Simulation summary

Sr3HfRu2O9 (space group P-3m1); SCAN+rVV10; density of states within about 0.4 eV of the Fermi energy: 0.147 states/eV per atom; spin polarisation in the vicinity of the Fermi level: -95.24 %; maximum spin magnetic moment on a single atom: 1.399 Bohr magnetons
Ag2Ba3Mg (space group P4/mmm), neutral silver-site vacancy, 24-atom cell; WC; density of states within about 0.4 eV of the Fermi energy: 0.888 states/eV per atom
F6Fr2W (space group Fm-3m), antimony-for-tungsten substitution, 1 in 4; MS2; density of states within about 0.4 eV of the Fermi energy: 0.701 states/eV per atom
Cu7Pt4Rh (space group P-3m1); MS1; density of states within about 0.4 eV of the Fermi energy: 0.565 states/eV per atom
BiInTi6 (space group Amm2), neutral bismuth-site vacancy, 32-atom cell; HISS (remark: doubtful: the average over energy may be far from the value at the Fermi level itself, and can even change the other way); density of states within about 0.4 eV of the Fermi energy: 0.751 states/eV per atom
Pt2SrZr2 (space group I4/mmm), neutral strontium-site vacancy, 25-atom cell; r²SCAN+rVV10; density of states within about 0.4 eV of the Fermi energy: 0.561 states/eV per atom
Al3V2 (space group C2/m), neutral vanadium antisite on the aluminum site (14-fold site), 30-atom cell; hybrid DFT (HSE06); density of states within about 0.4 eV of the Fermi energy: 0.362 states/eV per atom
AlC2SnTi4 (space group P-6m2); OFR2; density of states within about 0.4 eV of the Fermi energy: 0.423 states/eV per atom
As2C6PSe3Zr12 (space group P-62m); DFT (LDA); density of states within about 0.4 eV of the Fermi energy: 0.395 states/eV per atom
La5O12Sn2 (space group C2/m), arsenic-for-tin substitution, 1 in 4; hybrid DFT (HSE06); density of states within about 0.4 eV of the Fermi energy: 0.627 states/eV per atom
NbSi2Ta2 (space group P4/mbm), scandium-for-niobium substitution, 1 in 6; TPSS; density of states within about 0.4 eV of the Fermi energy: 0.513 states/eV per atom
FeCoNi4S8 (space group I-4m2); AM05; density of states within about 0.4 eV of the Fermi energy: 0.550 states/eV per atom